Computed values

Compound & System & Theory & Remark & Result \\
\hline
gaseous CrBr3 & - & ωB97M-V//PBE0-D3(BJ) & - & ground-spin-state multiplicity 4 \\
gaseous Mo(NH2O)(OH)I2 & - & ωB97M-V//ωB97X-D3(BJ) & - & ground-state spin degeneracy 2S+1 3 \\
gaseous Si(NCO) & name: (isocyanato)silicon & ωB97M-V//ωB97X-D3(BJ) & - & spin degeneracy of the electronic ground state 2 \\
gaseous Ga(iPr)2⁺ & cation of: diisopropylgallium & ωB97M-V//ωB97X-D3(BJ) & - & spin degeneracy of the electronic ground state 1 \\
gaseous Mo(SiCl2F)F4 & - & ωB97M-V//ωB97X-D3(BJ) & - & ground-state spin degeneracy 2S+1 2 \\
gaseous Ir(cyclo[CH2CHCHCHCHCH])(EtCp) & - & ωB97M-V//ωB97X-D3(BJ) & - & ground-state spin degeneracy 2S+1 2 \\
gaseous ReOCl2⁺ & cation of: dichlorooxorhenium & ωB97M-V//ωB97X-D3(BJ) & a ground state's spin is unsure & spin degeneracy of the electronic ground state 3 \\
gaseous CuCl & - & ωB97M-V//PBE0-D3(BJ) & - & ground-spin-state multiplicity 1 \\
gaseous WHF4⁻ & anion of: tetrafluorohydridotungsten & ωB97M-V//ωB97X-D3(BJ) & - & spin degeneracy of the electronic ground state 3 \\
gaseous SiF(OSiH3) & name: fluoro(siloxo)silicon & ωB97M-V//ωB97X-D3(BJ) & - & spin degeneracy of the electronic ground state 1 \\
gaseous [Mo(NMe2)5]2 & - & ωB97M-V//PBE0-D3(BJ) & a ground state's spin is unsure & ground-spin-state multiplicity 3 \\
gaseous NbBr & - & ωB97M-V//PBE0-D3(BJ) & - & ground-spin-state multiplicity 5 \\
gaseous HfCp(NMe2)2⁺ & cation of: (cyclopentadienyl)bis(dimethylamido)hafnium & ωB97M-V//ωB97X-D3(BJ) & - & spin degeneracy of the electronic ground state 1 \\
gaseous [W(OMe)5]2 & - & ωB97M-V//PBE0-D3(BJ) & a ground state's spin is unsure & ground-spin-state multiplicity 3 \\
gaseous AsI⁻ & anion of: arsenic monoiodide & ωB97M-V//ωB97X-D3(BJ) & - & spin degeneracy of the electronic ground state 2 \\
gaseous NClBr⁻ & in loosely held pieces, anion of: bromochloronitrogen & ωB97M-V//ωB97X-D3(BJ) & - & spin degeneracy of the electronic ground state 3 \\
gaseous WF2(OH)⁻ & anion of: difluoro(hydroxo)tungsten & ωB97M-V//ωB97X-D3(BJ) & - & spin degeneracy of the electronic ground state 3 \\
gaseous HfCl(OMe)2⁻ & anion of: chlorodimethoxohafnium & ωB97M-V//ωB97X-D3(BJ) & - & spin degeneracy of the electronic ground state 1 \\
gaseous Fe(CO)4(PF3) & - & ωB97M-V//PBE0-D3(BJ) & - & ground-spin-state multiplicity 1 \\
gaseous NbF4⁻ & anion of: niobium tetrafluoride & ωB97M-V//ωB97X-D3(BJ) & - & spin degeneracy of the electronic ground state 1 \\
gaseous Re(OH)2 & name: dihydroxorhenium & ωB97M-V//ωB97X-D3(BJ) & a ground state's spin is unsure & spin degeneracy of the electronic ground state 4 \\
gaseous Ga(tBu) & name: (tert-butyl)gallium & ωB97M-V//ωB97X-D3(BJ) & - & spin degeneracy of the electronic ground state 1 \\
gaseous WCl5(C2H4) & - & ωB97M-V//PBE0-D3(BJ) & - & ground-spin-state multiplicity 2 \\
gaseous PMe & - & ωB97M-V//PBE0-D3(BJ) & - & ground-spin-state multiplicity 3 \\
gaseous TaCl2⁺ & cation of: tantalum dichloride & ωB97M-V//ωB97X-D3(BJ) & - & spin degeneracy of the electronic ground state 3 \\
gaseous Ta(NEtMe)⁺ & rearranged, cation of: (ethylmethylamido)tantalum & ωB97M-V//ωB97X-D3(BJ) & a ground state's spin is unsure & spin degeneracy of the electronic ground state 4 \\
gaseous SeO2Br⁺ & rearranged, cation of: bromodioxoselenium & ωB97M-V//ωB97X-D3(BJ) & - & spin degeneracy of the electronic ground state 1 \\
gaseous RhH(CO)⁺ & cation of: carbonylhydridorhodium & ωB97M-V//ωB97X-D3(BJ) & - & spin degeneracy of the electronic ground state 2 \\
gaseous YCp & name: (cyclopentadienyl)yttrium & ωB97M-V//ωB97X-D3(BJ) & a ground state's spin is unsure & spin degeneracy of the electronic ground state 1 \\
gaseous Co(NH2)⁺ & cation of: amidocobalt & ωB97M-V//ωB97X-D3(BJ) & - & spin degeneracy of the electronic ground state 4 \\
gaseous NbF3⁻ & anion of: niobium trifluoride & ωB97M-V//ωB97X-D3(BJ) & a ground state's spin is unsure & spin degeneracy of the electronic ground state 2 \\
gaseous OsO3⁻ & anion of: osmium trioxide & ωB97M-V//ωB97X-D3(BJ) & - & spin degeneracy of the electronic ground state 2 \\